First-principles data

hexagonal Lu₅Si₃C [P6₃/mcm], r2SCAN structure
functional: PBEsol + Boltzmann transport with a constant relaxation time
remark: the same calculation in r2SCAN missed its lab check on Hall coefficients for a constant mean free path; a component's sign depends on the scattering that is assumed; so anisotropic that a polycrystal's value can lie far from the mean
low-field Hall coefficient R0 for H ∥ a at T = 295 K: 5.46 ×10⁻¹⁰ m³/C
normal Hall coefficient at 295 K in a weak magnetic field parallel to c (negative for n-type conduction): -9.11 ×10⁻¹⁰ m³/C
orientationally averaged weak-field ordinary Hall coefficient at 295 K: 0.600 ×10⁻¹⁰ m³/C

Ti5CuSb3 [P63/mcm], r2SCAN structure
functional: r2SCAN+SOC + Boltzmann transport with a constant mean free path
remark: the same calculation in r2SCAN missed its lab check; so anisotropic that a polycrystal's value can lie far from the mean
low-field Hall coefficient R0 for H ∥ a at T = 295 K: 6.04 ×10⁻¹⁰ m³/C
normal Hall coefficient at 295 K in a weak magnetic field parallel to c (negative for n-type conduction): -14.0 ×10⁻¹⁰ m³/C
orientationally averaged weak-field ordinary Hall coefficient at 295 K: -0.629 ×10⁻¹⁰ m³/C

tetragonal Ca₅Hg₃ [I4/mcm], r2SCAN structure
functional: r2SCAN+SOC + Boltzmann transport with a constant relaxation time
remark: the same calculation in r2SCAN missed its lab check on Hall coefficients for a constant mean free path
low-field Hall coefficient R0 for H ∥ a at T = 295 K: -4.91 ×10⁻¹⁰ m³/C
normal Hall coefficient at 295 K in a weak magnetic field parallel to c (negative for n-type conduction): -8.39 ×10⁻¹⁰ m³/C
orientationally averaged weak-field ordinary Hall coefficient at 295 K: -6.07 ×10⁻¹⁰ m³/C

tetragonal Pt₅InAs [P4/mmm], r2SCAN structure
functional: PBEsol + Boltzmann transport with a constant relaxation time
remark: the same calculation in r2SCAN missed its lab check on Hall coefficients for a constant mean free path; a component's sign depends on the scattering that is assumed
low-field Hall coefficient R0 for H ∥ a at T = 295 K: 13.1 ×10⁻¹⁰ m³/C
normal Hall coefficient at 295 K in a weak magnetic field parallel to c (negative for n-type conduction): 4.20 ×10⁻¹⁰ m³/C
orientationally averaged weak-field ordinary Hall coefficient at 295 K: 10.2 ×10⁻¹⁰ m³/C

tetragonal K₂Mg₅Sn₃ [I4/mmm], r2SCAN structure
functional: r2SCAN + Boltzmann transport with a constant mean free path
remark: this method missed its lab check; a component's sign depends on the scattering that is assumed; the bands' parts of the mean Hall coefficient nearly cancel, so unequal scattering could change even its sign; so anisotropic that a polycrystal's value can lie far from the mean
low-field Hall coefficient R0 for H ∥ a at T = 295 K: 14.5 ×10⁻¹⁰ m³/C
normal Hall coefficient at 295 K in a weak magnetic field parallel to c (negative for n-type conduction): 40.0 ×10⁻¹⁰ m³/C
orientationally averaged weak-field ordinary Hall coefficient at 295 K: 23.0 ×10⁻¹⁰ m³/C

CsCl-type LaAg [Pm-3m], r2SCAN structure
functional: LAK + Boltzmann transport with a constant mean free path
remark: the same calculation in r2SCAN missed its lab check; the lattice has imaginary phonons at 295 K in one or more functionals
ordinary RH (295 K, B → 0): 0.941 ×10⁻¹⁰ m³/C

orthorhombic Sr₃Al₂Si₂ [Immm], r2SCAN structure, axes a < b < c
functional: r2SCAN + Boltzmann transport with a constant relaxation time
remark: this method missed its lab check on Hall coefficients for a constant mean free path; a component's sign depends on the scattering that is assumed; so anisotropic that a polycrystal's value can lie far from the mean
low-field Hall coefficient R0 for H ∥ a at T = 295 K: 8.93 ×10⁻¹⁰ m³/C
low-field ordinary Hall constant at 295 K for a field applied along the b direction (positive if hole-like): 0.213 ×10⁻¹⁰ m³/C
normal Hall coefficient at 295 K in a weak magnetic field parallel to c (negative for n-type conduction): 5.49 ×10⁻¹⁰ m³/C
orientationally averaged weak-field ordinary Hall coefficient at 295 K: 4.88 ×10⁻¹⁰ m³/C

Ti3Ni4 [R-3], r2SCAN structure
functional: r2SCAN + Boltzmann transport with a constant mean free path
remark: this method missed its lab check
low-field Hall coefficient R0 for H ∥ a at T = 295 K: 2.52 ×10⁻¹⁰ m³/C
normal Hall coefficient at 295 K in a weak magnetic field parallel to c (negative for n-type conduction): 2.42 ×10⁻¹⁰ m³/C
orientationally averaged weak-field ordinary Hall coefficient at 295 K: 2.49 ×10⁻¹⁰ m³/C